DFT results

The V(N)-Hf(Al) complex in wurtzite AlN (charge +1, spin 1/2, about Cs symmetry, nucleus: Al with 4 N at 1.87 to 1.90 Å, 5.34 Å from the atom with the most spin, mean of 2 alike) was studied in HSE06 (remark: rough, as it's sensitive to the k-mesh; the isotropic part lacks core polarization), where its ²⁷Al isotropic hyperfine coupling constant equals 10.7 MHz and its ²⁷Al dipolar hyperfine coupling b (A_∥ = a_iso + 2b) equals 1.58 MHz.
Within HSE06, Hf on Al's site next to a vacancy of Al in alpha-Al2O3 (space group R-3c) (charge -3, spin 1/2, about C1 symmetry, nucleus: Al with 6 O at 1.81 to 2.03 Å, 3.57 Å from the atom with the most spin) (remark: the isotropic part lacks core polarization) is found to have a ²⁷Al isotropic hyperfine coupling constant of 25.7 MHz and a ²⁷Al dipolar hyperfine coupling b (A_∥ = a_iso + 2b) of 1.10 MHz.